Computed values

[HSE06@PBE] Ga2Al2SbAs3 (space group Fmm2), at 1 GPa: calculated electronic band gap = 1.30 eV
[r2SCAN] orthorhombic intermetallic VNiCu (space group Imm2, orthorhombic), -3% [001] uniaxial strain: calculated electronic band gap = 0.00 eV
[HSE06@PBE] monoclinic ordered Mg0.25Cd0.5Zn0.25O (space group Pm, monoclinic): calculated electronic band gap = 2.00 eV
[LDA (VWN)] WNb2C3 (space group P-3m1), at 10 GPa: calculated electronic band gap = 0.00 eV